{"formula": "reaction intermediate for Si–O bond cleavage by OH⁻ in the SiO₂ cluster model Si(OH)F₂-OSiH₃ in aqueous solution", "case": "2 further explicit waters, etchant at 1 mol/L, associative path; at this point: adduct", "xc": "ωB97M-V/SMD//B3LYP-D4", "bond order (Wiberg) of the Si–O linkage to the departing fragment": 0.67, "central Si atomic charge (IAO) [e]": 1.95, "IAO charge on the leaving O [e]": -1.03}
{"formula": "intermediate in the aqueous cleavage of the Si-O bond of Si(CH3)(OH)2-OSi(OH)3 (a cluster model of a low-k organosilicate) by water (helped by NH3)", "case": "3 further explicit waters, etchant at 1 mol/L, associative path; at this point: adduct", "xc": "ωB97M-V/SMD//B3LYP-D4", "bond order (Wiberg) of the Si–O linkage to the departing fragment": 0.65, "central Si atomic charge (IAO) [e]": 1.77, "IAO charge on the leaving O [e]": -1.02}
{"formula": "third transition state in the aqueous cleavage of the Si-O bond of Si(OH)2-O in the ring Si(OH)2O(SiH2O)3 (a cluster model of SiO2) by HF", "case": "3 further explicit waters, etchant at 1 mol/L, associative path; at this point: H transfer", "xc": "ωB97M-V/SMD//B3LYP-D4", "bond order (Wiberg) of the Si–O linkage to the departing fragment": 0.41, "central Si atomic charge (IAO) [e]": 1.92, "IAO charge on the leaving O [e]": -0.91}
{"formula": "intermediate in the aqueous cleavage of the Si-O bond of Si(OH)3-OH by water (helped by ethylenediamine)", "case": "3 further explicit waters, etchant at 1 mol/L, associative path; at this point: adduct", "xc": "ωB97M-V/SMD//B3LYP-D4", "bond order (Wiberg) of the Si–O linkage to the departing fragment": 0.68, "central Si atomic charge (IAO) [e]": 1.85, "IAO charge on the leaving O [e]": -0.92}
{"formula": "second TS of hydrolytic Si–O bond scission by H2O in aqueous Si(OH)₃-OSi(OSiH₃)₃ (a molecular model of SiO₂)", "case": "3 further explicit waters, in pure water, associative path; at this point: H transfer", "xc": "ωB97M-V/SMD//B3LYP-D4", "bond order (Wiberg) of the Si–O linkage to the departing fragment": 0.51, "central Si atomic charge (IAO) [e]": 1.88, "IAO charge on the leaving O [e]": -1.01}
{"formula": "the second transition state in the aqueous cleavage of the Si-O bond of Si(OH)2F-OSi(OH)3 (a cluster model of SiO2) by HF", "case": "4 further explicit waters, etchant at 1 mol/L, associative path; at this point: H transfer", "xc": "ωB97M-V/SMD//B3LYP-D4", "bond order (Wiberg) of the Si–O linkage to the departing fragment": 0.45, "central Si atomic charge (IAO) [e]": 1.97, "IAO charge on the leaving O [e]": -0.94}
{"formula": "2nd TS of Si-O scission in SiO₂ wet etching (etchant H₃PO₄, water solvent, cluster model SiF₃-OSiH₃)", "case": "4 further explicit waters, etchant at 1 mol/L, associative path; at this point: Si-O forms", "xc": "ωB97M-V/SMD//B3LYP-D4", "bond order (Wiberg) of the Si–O linkage to the departing fragment": 0.64, "central Si atomic charge (IAO) [e]": 2.00, "IAO charge on the leaving O [e]": -1.00, "Wiberg bond index of the forming Si–O bond": 0.06}
{"formula": "the second transition state in the aqueous cleavage of the Si-O bond of Si(CH3)F2-OSiH3 (a cluster model of a low-k organosilicate) by H3PO4", "case": "3 further explicit waters, etchant at 1 mol/L, associative path; at this point: H transfer", "xc": "ωB97M-V/SMD//B3LYP-D4", "bond order (Wiberg) of the Si–O linkage to the departing fragment": 0.45, "central Si atomic charge (IAO) [e]": 1.88, "IAO charge on the leaving O [e]": -0.93}